When ordered Ta1.25Nb0.75Se [No. 107] is calculated with optB88-vdW (remark: doubtful: it includes the strain energy of another functional's geometry), the enthalpy of formation is -0.50 eV per atom.

When InGa3PSb3 [P3m1] (-1% uniaxial strain along [0001]) is calculated with PET-OMat-S (machine-learned potential) (remark: without LO-TO splitting), the maximum zone-center phonon frequency (no LO-TO splitting) is 322 cm-1.

We ran HSE06 on SnPtRh2 [No. 123] and found that its volume is 15.3 A^3/atom.

When NaSbSe2 [No. 166] (+0.75% (11-20) biaxial strain) is calculated with MS0, the strain energy is 0.540 meV/atom and the average in-plane stress (tensile positive) is 0.614 GPa.

We ran SCAN+rVV10 on Au3O2 [No. 166] and found that its volume is 15.8 A^3/atom.

When BeSiP2 [I-42d] is calculated with GW (G0W0 from r2SCAN), the computed lowest direct band-gap energy E_dir is 1.941 eV.

When Ga3AgSc2 [No. 25] is calculated with r2SCAN, the volume is 18.0 A^3/atom.

We ran HSE06 on GaNiFeMn [No. 216] and found that its computed band gap E_g is 0.00 eV.

When InFeAg2O4 [No. 12] is calculated with r2SCAN, the S-wave velocity of the polycrystalline material is 2.196 km/s and the Debye temperature Θ_D from the average sound velocity is 309.7 K.

We ran PBEsol on BeZn4SSe4 [R3m] and found that its Debye temperature Θ_D from the average sound velocity is 310.5 K.

When La4Mg3Ga [R-3m] is calculated with r2SCAN+SOC, the density of states within about 0.2 eV of the Fermi energy is 1.051 states/eV per atom.

We ran r2SCAN on PdPtGeSi [No. 31] (using the PtNiGeSi cell parameters) and found that its density of states within about 0.2 eV of the Fermi energy is 0.209 states/eV per atom.

When Bi2MgCaCs2 [No. 115] is calculated with PET-MAD-S 1.6 (machine-learned potential), the elastic stiffness coefficient c44 is 7.79 GPa, the Poisson's ratio (Voigt–Reuss–Hill average) is 0.225, the isotropic aggregate V_P is 2.473 km/s, the S-wave velocity of the polycrystalline material is 1.474 km/s and the Debye temperature Θ_D from the average sound velocity is 139.5 K.

When Zn3Mg2S3Se2 [No. 8] is calculated with MACE-MPA-0 (machine-learned potential), the enthalpy of formation is -0.98 eV per atom.

When TlNa2PO4 [No. 44] is calculated with r2SCAN, the lowest optical phonon frequency at Γ (imaginary shown as negative) is -110.3 cm-1, the relative permittivity ε_r (electronic contribution, averaged over directions) is 3.116 and the static refractive index n(0) averaged over directions is 1.765.

We ran r2SCAN on Hg2Cd3SSe4 [Imm2] and found that its modulus of rigidity (Hill average) is 14.92 GPa, its Hill Young's modulus E_H is 40.88 GPa, its Poisson's ratio (Voigt–Reuss–Hill average) is 0.370, its isotropic aggregate V_P is 3.373 km/s and its S-wave velocity of the polycrystalline material is 1.532 km/s.

When CuCl3 [No. 12] ([001] axis strained uniaxially by -3.6%) is calculated with rVV10, the net magnetization is 0.00 Bohr magnetons per atom.

When ErPtBi [F-43m] is calculated with PBEsol, the mean Fermi velocity ⟨v_F⟩ is 0.710 10⁵ m/s, the spin polarization P close to the Fermi level is -90.52 % and the largest atomic spin magnetic moment is 2.630 μB.

We ran SevenNet-l3i5 (machine-learned potential) on InTi5 [No. 189] and found that its modulus of rigidity (Hill average) is 7.31 GPa, its Hill Young's modulus E_H is 21.44 GPa, its elastic stiffness coefficient c11 is 112.2 GPa, its elastic stiffness coefficient c12 is 110.4 GPa, its elastic stiffness coefficient c13 is 92.91 GPa and its elastic stiffness coefficient c33 is 148.9 GPa.

As measured, Sb2S3 (Pnma) has a band gap of 1.72 eV (stibnite). We ran r2SCAN50 on stibnite Sb2S3 and found that its computed band gap E_g is 3.83 eV.

We ran r2SCAN on Al2GaN3 [No. 44] (external pressure of 10 GPa) and found that its ε(0) is 8.1.

We ran PBEsol+D3(BJ) on CaAlSnH [P3m1] and found that its direction-averaged hole mass m_h (harmonic mean) is 0.233 m0.

When CaSbN [No. 11] is calculated with r2SCAN, the volume is 20.7 A^3/atom.

We ran rVV10 on SiSbTe3 [No. 148] and found that its bulk elastic modulus is 27 GPa.

We ran HISS on Zn3CdGa2P2N8 [P1] and found that its conduction-band effective mass is 0.34 m0.

We ran r2SCAN+D3(BJ)-ATM on InSeO3F [No. 11] and found that its ε(0) is 7.9.

We ran PBEsol on Ba2Li2PAs [No. 187] and found that its lowest optical phonon frequency at Γ (imaginary shown as negative) is 62.64 cm-1.

We ran r2SCAN on SnPb3O4 [I4mm] and found that its volume is 20.3 A^3/atom.

We ran r2SCAN on AgYSr2Se4 [No. 10] (external pressure of 4 GPa) and found that its volume is 25.6 A^3/atom.

When AgPd2Zr [No. 139] is calculated with r2SCAN+SOC, the volume is 16.7 A^3/atom.

When InNb2C [No. 160] is calculated with PET-OMat-S (machine-learned potential), the volume is 16.0 A^3/atom.

We ran SOGGA on KSrP [R-3m] and found that its enthalpy of formation is -0.56 eV per atom.